Computed values

N12-SX predicts that TiTa2Sb (Ama2) has a calculated electronic band gap of 0.00 eV. HSEsol gives tellurium disulfide (R-3m) (+1.2% uniaxial strain along [11-20]) a calculated electronic band gap of 0.63 eV. PBEsol predicts that Sc6IrRuPt4 (C2/m) has a V/N of 16.9 Å³/atom. HSE06 predicts that Li5 Se1 (P-62m) has a calculated electronic band gap of 0.00 eV. LDA gives Mn2 Ni1 Sr1 (R3m) (remark: not the ground state) a total magnetic moment per atom of 1.92 Bohr magnetons per atom. SG4 predicts that Zr4AuGa (I422) has a calculated electronic band gap of 0.00 eV. HSE06 predicts that BaSr3Co2Pd2N2 (Fmmm) (+1% biaxial strain in the (010) plane, other dimensions held) has a DOS within ~0.2 eV of EF of 0.313 states/eV per atom, a strain-induced change in total energy of 2.724 meV/atom and an avg. in-plane stress (+ = tension) of 2.053 GPa. vdW-DF-C09 gives sodium ozonide (P21) (-1% uniaxial strain along [001]) a DOS within ~0.2 eV of EF of 1.133 states/eV per atom, a strain-induced change in total energy of 0.041 meV/atom and an axial stress under uniaxial loading (tensile positive) of -0.064 GPa. rev-vdW-DF2 predicts that As1 Br1 Se1 (R3m) has a second-order elastic constant C13 of 11.01 GPa, a second-order elastic constant C33 of 33.38 GPa, a second-order elastic constant C44 of 6.89 GPa and a Hill-averaged Poisson ratio of 0.283. PBEsol predicts that Al1 Co1 Ir1 Ta1 (R3m) has a formation enthalpy of -0.58 eV/atom. HSE12s predicts that chromium monoboride (Cmcm) (remark: without LO-TO splitting) has a highest optical phonon frequency at Γ of 849 cm^-1. r2SCAN gives CaMg2VO4 (Cmmm) (remark: not the ground state) a V/N of 10.7 Å³/atom.